Computed values

crystal & symmetry & system & theory & remark & result & experimental value \\
\hline
ZrSiO4 & P63mc & - & DFT-PBEsol & - & lattice constant a 5.829 angstrom; unit-cell edge length c 9.493 angstrom; volumetric mass density 2.179 g cm⁻³; average nearest-neighbor distance ⟨d_NN⟩ 1.678 angstrom & ZrSiO4 (zircon, I41/amd): density = 4.65 g/cm³ \\
cubic PbTiO3 & Pm-3m & started as Pm-3m & DFT-HSE06 & - & theoretical E_g^dir 2.757 eV & - \\
trigonal BAs & P3m1 & - & DFT-HSE06 & - & theoretical E_g^dir 1.088 eV & BAs (F-43m): smallest direct gap = 4.12 eV (298 K, ellipsometry) \\
orthorhombic WTa3C4 & Pmmm & - & revTPSS & - & average DOS within approximately ±0.2 eV of the Fermi level 0.352 states/eV per atom & - \\
hexagonal ordered PdSe0.5Te0.5 & P-6m2 & +2% (0001) biaxial strain & PET-MAD-S 1.6 (machine-learned potential) & - & atomic volume 20.6 Å³/atom & - \\
ω-Ta & P6/mmm & - & DFT-PBE & - & elastic constant C44 -6.52 GPa & - \\
trigonal BiGaO4 & P3121 & +3% (0001) biaxial strain & DFT-PBEsol & - & theoretical E_g^dir 1.042 eV & - \\
SiO2 & P3121 & +3.6% biaxial strain in the (0001) plane & DFT-r2SCAN & - & lowest Γ-point phonon frequency excluding acoustic modes (imaginary reported as negative) 108.1 cm^-1; mean electronic dielectric constant ε_∞ 2.307; mean long-wavelength refractive index 1.519; linear birefringence (e-ray index minus o-ray index) -0.003 & unstrained SiO2 (quartz, P3121): refractive index = 1.544 (optical frequencies), size of the birefringence = 0.009 (approximate value); unstrained SiO2 (α-quartz, P3121): electronic permittivity = 2.4 \\
cubic Ag2Mg3S4 & P-43m & - & PBE+D3(BJ) & - & theoretical bandgap 1.32 eV & - \\
hexagonal Ca4RbAsO3 & P-6m2 & under uniaxial strain of -1.6% in the [0001] direction & DFT-PBE & - & lattice constant a 7.441 angstrom; unit-cell edge length c 4.640 angstrom; volumetric mass density 2.751 g cm⁻³; average nearest-neighbor distance ⟨d_NN⟩ 2.396 angstrom; d_min(O–first shell) 2.196 angstrom; longest O–neighbour distance in the first coordination sphere 2.244 angstrom & - \\
rock salt YP & - & - & DFT-PBEsol & - & average DOS within approximately ±0.2 eV of the Fermi level 0.112 states/eV per atom & - \\
orthorhombic ordered RbCl0.6Br0.4 & Immm & - & PET-OMat-S (machine-learned potential) & - & atomic volume 39.9 Å³/atom & - \\
monoclinic ordered Sn1.5Ge0.5C & Cm & - & MACE-MPA-0 (machine-learned potential) & - & modulus of rigidity (Hill average) 29.27 GPa; isotropic Young's modulus in the Voigt–Reuss–Hill (VRH) scheme 79.27 GPa; ν_H 0.354; Vickers hardness predicted by an empirical model 4.419 GPa; polycrystalline longitudinal sound velocity 4.552 km s⁻¹; isotropic aggregate V_S 2.162 km s⁻¹ & - \\
orthorhombic SnTi2Ba3O9 & Cmmm & - & DFT-PBE & - & electron effective mass 2.42 m₀ & - \\
rhombohedral ZnGaAlO4 & R3m & - & DFT-r2SCAN & doubtful: it includes the strain energy of another functional's geometry & ΔH_f -2.30 eV atom⁻¹ & - \\
orthorhombic ordered Hf0.5Ti0.5Ge & Pmma & under uniaxial strain of -2.4% in the [001] direction & DFT-PBE & doubtful & E_strained − E_unstrained 3.049 meV per atom; σ_uniaxial (tensile > 0) -2.326 GPa & - \\